Computed values

Within HSE, rhombohedral Ag3 F7 Ge1 in R3m (+1.5% axial strain in the [11-20] direction) is found to have a calculated smallest direct gap of 2.673 eV.

Within HSE06+D3(BJ), CH3N3O2Se in P-1 is found to have a calculated smallest direct gap of 5.051 eV.

Within rVV10, triclinic C6H16O14 in P-1 (external pressure of 2 GPa) is found to have a calculated smallest direct gap of 5.215 eV.

monoclinic C2H8CdI2N4O2 in P2_1/c was studied in GGA-PBEsol, where its calculated smallest direct gap equals 2.849 eV.

Within PBE0-1/3, monoclinic Ga2 N2 O1 S1 Zn2 in Pm is found to have a calculated smallest direct gap of 2.860 eV.

cubic ordered CdTe0.75Se0.25 in P-43m ((001) biaxial strain, ε = -0.8%) was studied in TASK, where its calculated smallest direct gap equals 1.795 eV.

monoclinic S1 Se1 Si1 in P2_1/c (-2% axial strain in the [001] direction) was studied in HSE06+D3, where its calculated smallest direct gap equals 3.918 eV, its median energy of the optical transitions equals 7.754 eV, its energy relative to the unstrained cell equals 1.383 meV/atom and its uniaxial stress, positive in tension equals -0.771 GPa.

BaBi2Al2O7 in R32 (-3% uniaxial strain along [0001], other dimensions held) was studied in M06-2X, where its calculated smallest direct gap equals 7.530 eV.